DFT results

At the PET-OMAD-S (machine-learned potential) level, SnGe5SiC (space group Pm) shows a Voigt–Reuss–Hill shear modulus of 42.96 GPa, a VRH-averaged elastic modulus E of 108.8 GPa, a highest Γ-point phonon frequency of the simulation cell of 611.6 cm-1, a νH of 0.267, a Vickers hardness predicted by an empirical model of 6.487 GPa and a longitudinal acoustic velocity (polycrystalline average) of 5.047 km s⁻¹. At the DFT (r2SCAN) level, MgHfPtZn (space group F-43m) shows a frequency of the lowest Γ-point optical mode (negative values denote imaginary frequencies) of 94.56 cm-1. At the DFT (PBEsol) level, HfNbTi2N4 (space group No. 139) shows a frequency of the lowest Γ-point optical mode (negative values denote imaginary frequencies) of 159.8 cm-1, a phonon-induced electrical resistivity parallel to the basal plane at 300 K of 26.44 μΩ-cm, a phonon resistivity ρph parallel to c at T = 300 K of 29.54 μΩ-cm, a λep of 1.225 and an electron mean free path at 300 K of 2.271 nm. According to OFR2, TiCoAgCu (space group No. 99) (under 8 GPa pressure) has a computed energy band gap of 0.00 eV. At the AM05+U+SOC level, GdGa3O6 (space group No. 146) shows a CBM effective mass of 0.28 mₑ. At the DFT (r2SCAN) level, NbAg4 (space group No. 87) ((001) biaxial strain, ε∥ = -3%, ε⊥ = 0) shows a frequency of the lowest Γ-point optical mode (negative values denote imaginary frequencies) of 127.9 cm-1. According to DFT (PBEsol), Ca2La2O2S3 (space group No. 12) (remark: doubtful: it relaxed to a cell whose proportions differ from the given one's by over 8%) has an ε(0) of 13.3. According to DFT (PBEsol), CsHgInF6 (space group No. 149) has a frequency of the lowest Γ-point optical mode (negative values denote imaginary frequencies) of 49.18 cm-1, a mean clamped-ion dielectric constant of 2.264, an orientationally averaged refractive index in the long-wavelength limit of 1.505 and a Δn (ne − no) of -0.088.